crystal  symmetry  functional  result
ordered HgTeSe1.5S0.5  #8  HSE06+D3  atomic volume 27.3 A^3/atom
Nb3ZrS5Te3  #156  BEEF-vdW  enthalpy of formation -0.89 eV per atom
ZrTiRuN3  #149  PBEsol  enthalpy of formation -1.07 eV per atom
HfZrSi  #129  N12  compression modulus 144 GPa